DFT results

Within ωB97M-V/SMD//B3LYP-D4 with no outer waters, [Ru(C$_{2}$O$_{4}$)$_{2}$(OH)(H$_{2}$O)]²⁻ dissolved in water (octahedral, doublet, ligand bound by 4 carboxyl O; ligand, in any protonation state: oxalate) is found to have a min. WBI, Ru–O(ligand carboxyl) of 0.33, a highest WBI among the bonds from Ru to the ligand's carboxyl O atoms of 0.41, a WBI of the Ru–O(hydroxide) bond of 0.67 and a Wiberg bond index (WBI) of the Ru–water bond of 0.27.